{"compound": "CH3CC on the (10-11) surface of ruthenium", "method": "r²SCAN+rVV10//rev-vdW-DF2", "remark": "the same calculation in rev-vdW-DF2 missed its lab check", "formation energy (against CH4(g) and H2(g)) [eV]": 2.04}
{"compound": "substitutional fluorine impurity (F_O) in an amorphous oxide of In and Zn in the atomic ratio 2:1", "system": "O site with O–In bonds of 2.04, 2.05 and 2.11 Å before defect formation, ε_F at the CBM, μ = ½E(F2) and ½E(O2)", "method": "DD-PBE0", "remark": "a learned potential made the glass; not checked against measurements; one site in one model; the ion has left its site, so it's more like an interstitial near a neutral vacancy", "formation energy (charge -1) [eV]": 0.25}